Calculated properties

Calculations on tetragonal LaFeSn3 (I4mm, tetragonal) with DFT (r2SCAN) yield a d_NN(Fe–Sn) of 2.49 Å and a d_NN(La–Fe) of 3.37 Å.

With r2SCAN+rVV10, we obtain for RbTlSe3 (Cmc21) a minimum Se–Se interatomic distance of 2.39 Å, a d_NN(Tl–Se) of 3.23 Å and a d_NN(Rb–Se) of 3.45 Å.